[mBEEF] In₂S₃ (indium sulfide) (Cc, No. 9), -4.5% uniaxial strain along [010]: calculated smallest direct gap = 2.375 eV; vs experimental value: unstrained In2S3 (β, I41/amd): smallest direct gap 2.03 eV (300 K, optical)
[HSE] ordered MgTe₀.₂Se₀.₈ (Immm, No. 71): calculated band gap = 1.62 eV